Simulation summary

Task: estimate the r2SCAN result for SrY2TiN4 [Cmcm].
Answer: shortest Ti–N bond length 1.87 Å, shortest Y–N bond length 2.33 Å and shortest Sr–N bond length 2.82 Å